Computed values

crystal & symmetry & system & theory & result \\
\hline
MoCr$_2$Si & Ama2 & - & HSE06 & density of states within about 0.4 eV of the Fermi level 0.440 states/eV per atom; highest zone-centre vibration of the computed cell 417.3 cm⁻¹; energy of mixing from Mo3Si and Cr3Si in the Pm-3n structure 61.76 meV/atom \\
Sn$_3$Si$_4$ & R-3m & - & optPBE-vdW & density of states within about 0.4 eV of the Fermi level 0.050 states/eV per atom \\
In2TeN & P4/mmm & - & LDA & density of states within about 0.4 eV of the Fermi level 0.302 states/eV per atom \\
RuWTa$_4$ & P4/mmm & - & LDA (VWN) & density of states within about 0.4 eV of the Fermi level 0.590 states/eV per atom \\
CaGe & Cmcm & - & SOGGA & density of states within about 0.4 eV of the Fermi level 0.436 states/eV per atom \\
Ta$_3$C$_2$S & P6$_3$/mmc & at the lattice parameters of Ta$_3$B$_2$S & WC & density of states within about 0.4 eV of the Fermi level 0.452 states/eV per atom \\
Rh$_4$Ba$_2$Ge$_2$AsP & Amm2 & - & HSE06 & density of states within about 0.4 eV of the Fermi level 0.329 states/eV per atom; shear modulus (Hill average) 47.53 GPa; Young's modulus (Hill average) 119.3 GPa; highest zone-centre vibration of the computed cell 354.1 cm⁻¹; Poisson's ratio (Hill average) 0.255; longitudinal speed of sound in a polycrystal 4.418 km/s \\
Al$_2$Ga$_4$HgAgY$_2$ & C222 & - & HSE12 & density of states within about 0.4 eV of the Fermi level 0.205 states/eV per atom; highest zone-centre vibration of the computed cell 302.7 cm⁻¹; energy of mixing from YAgGa2Al and YHgGa2Al in the I-4m2 structure -13.28 meV/atom \\